La4CoSb2 (space group Cmmm, orthorhombic) was studied in SevenNet-0 (machine-learned potential) (remark: doubtful: it relaxed to a cell whose proportions differ from the given one's by over 8%), where its cell volume per atom equals 30.0 Å3/atom.